Computed values

adsorbed Ru cluster of size n = 3 on Ag(111), lowest-energy isomer identified, without surface reaction; r2SCAN+rVV10 (remark: this method missed its lab check); binding energy per atom against isolated adatoms (positive if bound) 1.30 eV; energy to detach one atom as an isolated adatom 2.17 eV; energy per atom relative to the bulk metal 2.69 eV; binding energy per atom against free atoms (positive if bound) 3.98 eV
Rh_5 on clean ZrN(100), lowest-energy isomer identified, without surface reaction; RPBE (remark: the same calculation in r2SCAN+rVV10 missed its lab check; the program warned about an electronic state); binding energy per atom against isolated adatoms (positive if bound) 0.46 eV; energy to detach one atom as an isolated adatom 0.93 eV; energy per atom relative to the bulk metal 0.59 eV; binding energy per atom against free atoms (positive if bound) 4.40 eV; energy to split into adsorbed clusters of 3 and 2 atoms 1.08 eV
adsorbed W cluster of size n = 3 on Ir(111), lowest-energy isomer identified, without surface reaction; RPBE (remark: the same calculation in r2SCAN+rVV10 missed its lab check); binding energy per atom against isolated adatoms (positive if bound) 0.21 eV; energy to detach one atom as an isolated adatom 0.95 eV; energy per atom relative to the bulk metal 1.31 eV; binding energy per atom against free atoms (positive if bound) 6.34 eV
Cu_5 on clean β-Si3N4(0001), lowest-energy isomer identified, without surface reaction; rev-vdW-DF2 (remark: the same calculation in r2SCAN+rVV10 missed its lab check; the program warned about an electronic state; the surface is metastable, as it has a lower form); binding energy per atom against isolated adatoms (positive if bound) 0.30 eV; energy to detach one atom as an isolated adatom 0.42 eV; energy per atom relative to the bulk metal 0.18 eV; binding energy per atom against free atoms (positive if bound) 3.42 eV; energy to split into adsorbed clusters of 3 and 2 atoms 0.60 eV
cluster of 4 Ni atoms on a MoS2 monolayer, lowest-energy isomer identified, without surface reaction; PBEsol (remark: the same calculation in r2SCAN+rVV10 missed its lab check); binding energy per atom against isolated adatoms (positive if bound) 0.11 eV; energy to detach one atom as an isolated adatom 0.15 eV; energy per atom relative to the bulk metal 1.30 eV; binding energy per atom against free atoms (positive if bound) 4.15 eV; energy to split into adsorbed clusters of 2 and 2 atoms 0.30 eV
W_2 on clean RuO2(110), lowest-energy configuration found, surface reaction allowed; PBEsol (remark: the same calculation in r2SCAN+rVV10 missed its lab check; it reacts with the surface, and a lower structure may well be missing; the slab's magnetism may be an artefact); binding energy per atom against isolated adatoms (positive if bound) -0.70 eV; energy per atom relative to the bulk metal -0.33 eV; binding energy per atom against free atoms (positive if bound) 9.47 eV
a 5-atom Pt cluster on bare tetragonal W2N(001), of the β-Mo2N type, lowest form found, unreacted with the surface; PBEsol (remark: the same calculation in r2SCAN+rVV10 missed its lab check; rests on an intact structure that is metastable against reacting with the surface; the surface is metastable, as it has a lower form); binding energy per atom against isolated adatoms (positive if bound) -0.07 eV; energy to detach one atom as an isolated adatom 0.41 eV; energy per atom relative to the bulk metal -0.36 eV; energy to split into adsorbed clusters of 3 and 2 atoms 1.84 eV
supported W_6 cluster on surface-fluorinated α-Al2O3(0001) carrying 15.3 bridge-bonded F atoms/nm², lowest-energy isomer identified, without surface reaction; HSE06+D3(BJ)//r2SCAN+rVV10 (remark: the same calculation in r2SCAN+rVV10 missed its lab check; rests on an intact structure that is metastable against reacting with the surface); binding energy per atom against isolated adatoms (positive if bound) 3.77 eV; binding energy per atom against free atoms (positive if bound) 4.10 eV; energy to split into adsorbed clusters of 4 and 2 atoms 7.49 eV
adsorbed cobalt cluster of 3 atoms on clean monoclinic HfO2(-111), lowest-energy isomer identified, without surface reaction; PBEsol (remark: the same calculation in r2SCAN+rVV10 missed its lab check; rests on an intact structure that is metastable against reacting with the surface); binding energy per atom against isolated adatoms (positive if bound) 1.43 eV; energy to detach one atom as an isolated adatom 2.22 eV
cluster of 2 W atoms on a MoTe2 monolayer, lowest-energy isomer identified, without surface reaction; rev-vdW-DF2 (remark: the same calculation in r2SCAN+rVV10 missed its lab check; an atom lies within the surface; includes the cost of raising sunken adatoms to the surface; rests on an intact structure that is metastable against reacting with the surface); binding energy per atom against isolated adatoms (positive if bound) -1.74 eV; energy to detach one atom as an isolated adatom -3.48 eV
adsorbed Ti cluster of size n = 3 on Cu(100), lowest-energy isomer identified, without surface reaction; PBEsol (remark: the same calculation in r2SCAN+rVV10 missed its lab check); binding energy per atom against isolated adatoms (positive if bound) 0.69 eV; energy to detach one atom as an isolated adatom 1.16 eV; energy per atom relative to the bulk metal 1.00 eV; binding energy per atom against free atoms (positive if bound) 4.82 eV
cluster of 2 Mo atoms on the clean (100) surface of distorted cubic TaN, lowest-energy isomer identified, without surface reaction; RPBE (remark: the same calculation in r2SCAN+rVV10 missed its lab check; rests on an intact structure that is metastable against reacting with the surface; a soft, vacancy-free slab, unlike the real crystal); binding energy per atom against isolated adatoms (positive if bound) 0.74 eV; energy to detach one atom as an isolated adatom 1.47 eV; energy per atom relative to the bulk metal 2.31 eV; binding energy per atom against free atoms (positive if bound) 3.34 eV
5 W atoms clustered on an α-cristobalite SiO2(101) surface having 4.9 single surface hydroxyls (one OH per Si) per nm², lowest-energy isomer identified, without surface reaction; r2SCAN+rVV10 (remark: this method missed its lab check; may include a change of the surface itself; rests on an intact structure that is metastable against reacting with the surface); binding energy per atom against isolated adatoms (positive if bound) 4.26 eV; energy to detach one atom as an isolated adatom 6.43 eV; energy per atom relative to the bulk metal 3.85 eV; binding energy per atom against free atoms (positive if bound) 4.50 eV; energy to split into adsorbed clusters of 3 and 2 atoms 7.50 eV
a 3-atom Ni cluster on bare NiSi(010), in the setting Pnma, whose b is the shortest axis, lowest form found, including any reaction with the surface; RPBE (remark: the same calculation in r2SCAN+rVV10 missed its lab check; may include a change of the surface itself; it reacts with the surface, and a lower structure may well be missing; the thin slab distorts; the surface is metastable, as it has a lower form); binding energy per atom against isolated adatoms (positive if bound) 0.07 eV; energy per atom relative to the bulk metal -0.66 eV; binding energy per atom against free atoms (positive if bound) 4.79 eV
Ir_3 on bare Ge(100)-p(2×2) featuring buckled surface dimers, no passivation, lowest-energy configuration found, surface reaction allowed; rev-vdW-DF2 (remark: the same calculation in r2SCAN+rVV10 missed its lab check; may include a change of the surface itself; an atom lies within the surface; it reacts with the surface, and a lower structure may well be missing); binding energy per atom against isolated adatoms (positive if bound) 1.48 eV; energy per atom relative to the bulk metal 0.15 eV; binding energy per atom against free atoms (positive if bound) 7.56 eV
clean Ti-terminated TiN(111) surface with an adsorbed Sn_2 cluster, lowest-energy isomer identified, without surface reaction; RPBE (remark: the same calculation in r2SCAN+rVV10 missed its lab check; the program warned about an electronic state; the slab's magnetism may be an artefact); binding energy per atom against isolated adatoms (positive if bound) 0.13 eV; energy to detach one atom as an isolated adatom 0.25 eV; binding energy per atom against free atoms (positive if bound) 3.96 eV